We ran r2SCAN+rVV10 on rescaled rev-vdW-DF2 geometries on the Ru_Si defect 5.0 Å beneath the Si/Ti-terminated (210) surface of TiSi (axes b < c < a) (remark: the same calculation in rev-vdW-DF2 missed its lab check on pure metals) and found that its substitution energy of Ru for Si relative to bulk Ru and bulk Si is 1.57 eV. We ran HSE06 hybrid DFT on N on O's site next to Sc on Hf's site in HfZrO4 [Pc] (polar orthorhombic phase, Hf and Zr in alternate (001) planes, charge +1, spin 1/2, on the O site with 2 Hf and 1 Zr at a mean 2.11 Å, about C1 symmetry, nucleus: O with 2 Hf at 2.12 to 2.29 Å and 2 Zr at 2.16 to 2.19 Å, 2.52 Å from the atom with the most spin) and found that its isotropic ¹⁷O hyperfine constant A_iso is -6.01 MHz, its ¹⁷O anisotropic HFCC A_aniso (A∥ = A_iso + 2A_aniso) is -2.73 MHz, its ¹⁷O NQCC is -1.52 MHz, its asymmetry parameter of the electric-field-gradient (EFG) tensor is 0.68, its ∫(ρ↑ − ρ↓) dV over the atom's Voronoi cell is 0.014 electrons and its s-projected spin magnetization within the atom's PAW sphere is 0.001 electrons. When gaseous Ag(MeCp) (name: (methylcyclopentadienyl)silver) is calculated with B2GP-PLYP-D3(BJ)//ωB97X-D3(BJ) (remark: not checked against measurements), the adiabatic ionization energy is 6.95 eV. We ran HSE06-D3(BJ)//r2SCAN+rVV10 on the reaction O-Ni(C5H5)* + H2S → O-Ni(SH)* + CpH (co-reactant's ligand exchange; following O-H* + NiCp2 → O-Ni(C5H5)* + CpH; the grafted Ni is bonded to one O of the surface) on OH-terminated α-cristobalite SiO2(101), 4.9 single SiOH/nm² (surface cell area 1.63 nm²) (remark: not checked against measurements; its electronic state is in doubt) and found that its adsorption energy before reaction (negative if bound) is -0.39 eV. When F on O's site next to Ge on Zr's site in monoclinic ZrO2 [P21/c] (charge 0, spin 1/2, on the O site with 3 Zr at a mean 2.09 Å, about C1 symmetry, nucleus: Zr with 7 O at 2.06 to 2.28 Å, 3.74 Å from the atom with the most spin) is calculated with DD-PBE0 on HSE06 geometries (remark: this charge is never the stable one; the isotropic part is numerically unsure by about 3 MHz; the isotropic part lacks core polarization), the isotropic component of the ⁹¹Zr hyperfine tensor is -3.99 MHz. When SiH2I* on Si-terminated tetragonal WSi2(112) with Br* preadsorbed at 6.4 nm⁻² (1.24 nm² surface supercell) is calculated with rev-vdW-DF2 (remark: this method missed its lab check on clean surfaces; the surface itself rearranges; the layer rearranges into a higher form than its reference, and a lower one may exist; the layer has a lower arrangement that the search missed), the energy of formation from SiH4(g), HI(g) and H2(g) is -0.50 eV. We ran r2SCAN+rVV10//rev-vdW-DF2 on the dissociation of adsorbed Hf(NH3)Br4 into adsorbed Hf(NH2)Br4 and H on the Hf/N-terminated HfN(100) surface (remark: this method puts whole depositions too far uphill) and found that its reaction energy relative to isolated adsorbed species, without coadsorbate interactions is -0.75 eV. We ran rev-vdW-DF2 on Al(N(CH3)2)3Cl on an Al-terminated D0₂₃-ZrAl3(110) slab (remark: this method missed its lab check) and found that its energy of formation from Al(s), CH4(g), NH3(g), HCl(g) and H2(g) is 0.65 eV. When Nb_Si in silicon carbodiimide nitride [Aea2] is calculated with DD-RSH-CAM (remark: a further charge may be stable; the carriers may be the host's own; a charge may not be stable; this method missed its lab check), the lower end of the stable charge-state range is -3 e. When polar orthorhombic (Pca21) ZrO2 with S on 6.25% of the anion sites (relaxed lattice, Zr32O60S4 simulation cell) is calculated with r2SCAN+rVV10, the average first-shell bond length of S is 2.554 Å. When IrF6 adsorbed on Si-terminated IrSi(011) (axes b < a < c) precovered with 3.8 N(CH3)2 per nm² (1.57 nm² surface supercell) is calculated with rev-vdW-DF2 (remark: this method missed its lab check on clean surfaces; the layer rearranges into a higher form than its reference, and a lower one may exist), the E_ads (negative if bound) is -4.71 eV. We ran HISS + one-dimensional multiphonon theory with HSE06 coupling on Ni_i in α-aluminum oxide (total spin moment of 0 μB in the 0 charge state and 1 μB in the -1 charge state) (remark: one charge is never the lowest (negative U); from an extrapolated curve; such values missed their lab check badly, and real capture can be far faster) and found that its electron-capture cross section of the 0 charge state at 300 K, direct multiphonon process is 2.7e-17 cm². We ran r2SCAN meta-GGA on a regular O atom near the interface of nitrided SiO2 on the polar faces of 4H-SiC (1.0 Å into the amorphous SiO2 from interface 1, the Si face, (0001), of 4H-SiC against nitrided SiO2, total charge +1, reaction: H in a bond of the channel → H on the interface's O) (remark: one path at one site in one model; only H's modes are counted; not checked against measurements) and found that its ΔZPE of the forward barrier for H is -0.108 eV, its ΔZPE of the forward barrier for D is -0.076 eV, its zero-point energy correction to the reverse barrier for hydrogen is -0.159 eV, its zero-point contribution to the barrier of the back reaction with deuterium is -0.112 eV, its zero-point energy correction to the reaction energy, with hydrogen is 0.051 eV and its ZPE correction to the reaction energy (D) is 0.036 eV. When an O atom (bonded to 2 In and 1 Zn; 3.30 Å from the defect) at an O vacancy (charge +2; the missing O was bonded to 2 In and 2 Zn; nearest metals In at 2.4 Å, In at 2.4 Å, Zn at 2.6 Å, Zn at 3.4 Å and Zn at 3.5 Å) in amorphous indium gallium zinc oxide with an atomic ratio of In:Ga:Zn = 2:1:3 is calculated with r2SCAN meta-GGA (remark: such values missed their lab check; a learned potential made the glass), the ¹⁷O NMR quadrupolar coupling parameter C_Q is 5.30 MHz and the EFG tensor asymmetry is 0.54. When Zn-site-doped ZnO (P63mc, [Bi]/([Bi]+[Zn]) = 6.25%, N_Bi = 2.6×10²¹ cm⁻³) (periodic dopants in charge state q = 0, undoped lattice parameters from r2SCAN, w/o SOC) is calculated with r2SCAN meta-GGA (remark: the same calculation in HSE06 missed its lab check), the calculated Δ(EC − EV) of the pristine host with the same density n of jellium-compensated electrons is -0.057 eV, the absorption-edge upshift ΔE (undoped host + jellium, same electron concentration n) is 1.958 eV, the m*e,opt of the undoped host at matched carrier density with jellium compensation is 0.583 m₀ and the intraband plasma frequency of the pure host at equal electron doping with a homogeneous neutralizing background is 2.50 eV. We ran r2SCAN+rVV10 on the (0001) surface of hexagonal La2O3, initially bare, after adsorbing 1.7 HF per square nanometre (surface unit cell of 1.20 nm²) (remark: a rebuilt layer, which a real surface needn't reach; from a provisional projection) and found that its mean H-O ICOHP for added hydrogen bonded to 1 O is -9.46 eV and its mean ICOBI per H–O bond, added H with 1 O neighbors is 0.83. We ran TASK on interstitial hydrogen near the SiO2-on-Si0.5Ge0.5(001) interface, Si0.5Ge0.5 strained to Si (host a-SiO2, depth from interface 1: 1.8 Å, bonded neighbors: 1 Si at q = +1, 1 Si at q = -1) (remark: one site in one model; the same calculation in HSE06 missed its lab check) and found that its effective correlation energy U for defect charge q = 0 is 0.73 eV. We ran B3LYP-D4/C-PCM on the first intermediate in the aqueous cleavage of the B-O bond of B(OH)2-OSi(OH)3 (a cluster model of borosilicate glass) by HF (6 further explicit waters, etchant at 1 mol/L, associative path; at this point: adduct) and found that its internuclear distance of the scissile B–O bond to the leaving group is 1.441 Å, its B-F bond length (entering group) is 1.469 Å and its angle subtended at the central atom by the added group and the leaving group is 109 degrees. We ran rev-vdW-DF2 on the step 1,3-cyclohexadiene* → cyclo[CH2CHCHCHCHCH]* + H* on Mo(110) bearing a precoverage of 10.7 CO per nm² (1.12 nm² cell, chd: 1,3-cyclohexadiene) (remark: this method missed its lab check on clean surfaces' barriers; it binds differently on the clean surface) and found that its ΔETS relative to the clean surface (gas-phase reference for both) is 2.38 eV. We ran LAK on r2SCAN geometries on an O atom (bonded to 2 In and 2 Zn; 2.85 Å from the defect) at an O vacancy with one H 2.6 Å away (charge -1; as H on metal; the missing O was bonded to 3 In and 1 Zn; the metals nearest to the vacant site are Ga at 1.7 Å, In at 1.7 Å, In at 2.5 Å, In at 2.9 Å and Zn at 3.2 Å) in amorphous indium gallium zinc oxide with an atomic ratio of In:Ga:Zn = 4:1:1 (remark: such values missed their lab check; a learned potential made the glass; metals trap two of the electrons, and in HSE06 such forms are almost never as stable as charge +1) and found that its ¹⁷O NMR quadrupolar coupling parameter C_Q is 1.79 MHz. When interstitial Ar in Co [Fm-3m] (ferromagnetic, most stable site, Ar next to 4 Co, Ar taken from Ar gas) is calculated with RPBE (remark: not checked against measurements; the small cell strains the interstitial, raising its energy), the heat of solution without zero-point correction is 10.76 eV and the solution energy E_sol including zero-point energy is 10.82 eV. We ran ωB97M-V//r2SCAN+rVV10 on the reaction PH3(g) → PH2* + H* (dissociative adsorption; PH2 goes to the In atom and H to the As atom) at two bonded surface atoms (bare In and bare As) on clean (110) surface of GaAs (surface cell area 1.35 nm²) (remark: not checked against measurements) and found that its energy of the product relative to the separated reactants is -0.51 eV. When Ru_Ga in AlGa7As8 [F-43m] (alloy with ordered site occupancy, 4a crystallographic site with 4 adjacent arsenic atoms, 2.46 Å away on average) is calculated with HSE06 hybrid DFT, the max. stable charge state q is 1 e and the lower end of the stable charge-state range is -1 e. When the 36 Ga atoms in a-InGaO (In:Ga = 1:1) (quenched structure 5, no defects) is calculated with r2SCAN meta-GGA (remark: not checked against measurements; a learned potential made the glass), the site-to-site standard deviation of the initial-state gallium 1s core-level shift is 0.24 eV, the minimum initial-state ΔBE(Ga 1s) referenced to the average BE is -0.46 eV and the ΔBE_max(Ga 1s) (initial-state approximation, referenced to the site average) is 0.43 eV.